Calculated properties

We ran HISS on the complex formed by a C-for-Si substitution and H in an interstitial position in β-Si₃N₄ (total magnetization (μB): 1 for q = 0, 0 for q = -1, metastable minimum for q = 0) (remark: it has rearranged away from the named sites; one charge is never the lowest (negative U); this method missed its lab check) and found that its (0/-1) level relative to the valence band maximum is 2.31 eV and its (0/-1) level's depth below the conduction band minimum is 4.32 eV.
When an O-for-As substitution in cubic BAs (space group F4̄3m) (1E20 defects/cm3 of charge +1, O relaxes away from the ideal site, phonon scattering by carriers not included) is calculated with HSE06 (partly with r2SCAN force constants) + T-matrix and Boltzmann transport (remark: the same calculation in r2SCAN missed its lab check on dopants that give free carriers; from a small supercell, whose images affect the defect strongly), the phonon thermal conductivity degradation (T = 300 K) is 94 % and the increase in inverse thermal conductivity at 300 K is 8.9 m K/kW.
We ran r2SCAN meta-GGA on an O atom (bonded to 2 In and 1 Zn; 3.30 Å from the defect) at an O vacancy holding one H (charge -1; as H on metal; the missing O was bonded to 3 In and 1 Ga; nearest metals Ga at 2.0 Å, In at 2.2 Å, In at 2.3 Å, In at 2.7 Å and In at 3.0 Å) in underdense amorphous InGaZnO₄ of density 5.53 g/cm³ (remark: not checked against measurements; a learned potential made the glass; metals trap two of the electrons, and in HSE06 such forms are almost never as stable as charge +1; without the cell's charged background, about 0.2 eV higher per unit of positive charge; with the core hole its sign may differ) and found that its initial-state contribution to the O 1s binding energy shift from the average over O atoms in the defect-free film is -0.47 eV and its initial-state O 1s core-level binding energy shift relative to the same atom in the defect-free structure is 0.11 eV.
When the reaction NbH3Cp2(g) + 4 SiH2Cl2(g) → NbSi2(s) + 2 SiCl2(g) + 5 C2H2(g) + 7/2 H2(g) + 4 HCl(g) is calculated with ωB97M-V with measured sublimation enthalpies and rev-vdW-DF2's formation energy of the solid (remark: this method missed its lab check), the 298 K reaction enthalpy is 14.46 eV.
We ran optB86b-vdW on r2SCAN geometries on vacancy-mediated migration of Si in HfN (space group Fm3̄m) (substituting for N, as a complex with a vacant N site) (remark: the same calculation in r2SCAN missed its lab check) and found that its Ea for diffusion at constant cv is 3.32 eV.
We ran r2SCAN meta-GGA on a freestanding 1.21-nm-thick (100)-oriented thin film of NbAs (space group I4₁md) (7 monolayers) (remark: magnetic here, unlike the bulk, perhaps spuriously; functionals differ widely on its moments) and found that its highest atom-resolved magnetic moment is 0.49 Bohr magnetons, its lowest signed atom-resolved magnetic moment (positive along the largest moment) is -0.20 Bohr magnetons and its summed site magnetic moments Σm_i per 28-atom cell is 0.70 Bohr magnetons.
We ran rev-vdW-DF2 on solid Al2(C12H27O4Si)2(Me)4 (C12H27O4Si has SMILES CC(C)(C)O[Si]([O-])(OC(C)(C)C)OC(C)(C)C) (molecular crystal, space group Pnn2, 2 formula units per primitive cell) and found that its calculated density is 1.108 g cm⁻³, its length of the shortest crystallographic axis is 9.214 angstrom, its second largest of the lattice parameters a, b and c is 14.345 angstrom and its lattice constant along the longest cell axis is 14.528 angstrom.
When SiGe (F-43m) with 6.25% of the Si atoms replaced by Pb (1.5×10²¹ cm⁻³) (periodically doped ordered alloy, neutral impurities, r2SCAN cell parameters from before doping, excluding SOC) is calculated with r2SCAN meta-GGA (remark: not checked against measurements), the undoped-host L-valley offset EL − Ec is 0.421 eV and the doping-induced shift of the L valley relative to the conduction band edge is 0.000 eV.